compound  symmetry  theory  remark  ΔE_mix vs. P6/mmm ScCu2Al3 and P6/mmm ScAg2Al3 [meV/atom]
Al3AgCuSc  P63/mmc, no. 194  DFT (LDA)  doubtful: it includes the strain energy of another functional's geometry  23.29